Simulation summary

HSE06 on r2SCAN geometries run on amorphous 5:1:3 indium-gallium-zinc oxide, O atom (bonded to 2 In, 1 Ga and 1 Zn; 3.92 Å from the defect) at interstitial H (charge -1; as a hydroxyl; nearest metals Zn at 2.4 Å, In at 2.6 Å, Zn at 2.6 Å, In at 2.7 Å and Zn at 2.9 Å) (remark: such values missed their lab check; a learned potential made the glass; it may ionize in a larger cell; metals trap two of the electrons, and in HSE06 such forms are almost never as stable as charge +1; includes a lasting rearrangement of the glass) finished: ¹⁷O quadrupole coupling C_Q (eQV_zz/h) = -1.84 MHz
rev-vdW-DF2 run on phenol adsorbed on bare W(110), coverage 0.88 per nm², intact finished: shortest adsorbate–surface C–W distance = 2.20 Å
CCSD(T)//ωB97X-D3(BJ) run on dissociative electron capture by IrBr to give Ir + Br⁻ in the gas phase (remark: not checked against measurements) finished: thermochemical onset at 0 K = -0.27 eV
PBEsol run on rutile-structured TiO2, (001)-oriented I212121 film, biaxial misfit strain um = +0.5%, parent rutile cell axes ordered a ≤ b (remark: the same calculation in PBEsol on the r2SCAN+rVV10 structure missed its lab check; its symmetry isn't settled) finished: high-frequency dielectric constant along a = 7.15, clamped-ion permittivity along the b axis = 7.15, clamped-ion dielectric constant in the c direction = 8.76
rev-vdW-DF2 run on AlMe2Cl adsorbed on the bare TiN(100) surface, associative (non-dissociative) adsorption at 0.86 nm⁻² (remark: the same calculation in r2SCAN+rVV10 missed its lab check; counts from the monomer, though the vapour can be largely dimers) finished: ΔE_ads (negative means binding) = -2.05 eV
harmonic transition-state theory on optB88-vdW//rev-vdW-DF2 run on reaction CNH2* → NH2* + C* on Si-terminated TiSi(210) (axes b < c < a) (remark: the same calculation in rev-vdW-DF2 missed its lab check on barriers) finished: log10(kf/s⁻¹) at 200 °C = -3.2, log10(kf/s⁻¹) at 300 °C = -0.2, log10(kf/s⁻¹) at 400 °C = 1.9
HSE06 on r2SCAN geometries run on amorphous InGaZnO4, Zn atom (with a share of the trapped electrons; neighbours O at 2.01, 2.01 and 2.26 Å; nearest metal Zn at 2.44 Å; 2.42 Å from the defect) at an O vacancy (charge 0; the missing O was bonded to 1 Ga and 2 Zn; nearest metals Zn at 1.8 Å, Zn at 2.4 Å, Ga at 3.5 Å, Zn at 3.6 Å and Zn at 3.6 Å) (remark: such values missed their lab check; a learned potential made the glass; it may ionize in a larger cell; includes a lasting rearrangement of the glass) finished: electric quadrupole interaction constant C_Q(⁶⁷Zn) = 23.7 MHz, ηQ = 0.32
r2SCAN+rVV10//rev-vdW-DF2 run on an adlayer of Al(CH3) on Al/Ir-terminated IrAl(110), 1.02 nm² cell (remark: not checked against measurements) finished: adsorbate formation energy averaged over the layer, 8.8 nm⁻², with chemical potentials set by Al(s), CH4(g) and H2(g) = -0.79 eV, adsorbate formation energy averaged over the layer, 9.8 nm⁻², with chemical potentials set by Al(s), CH4(g) and H2(g) = -0.51 eV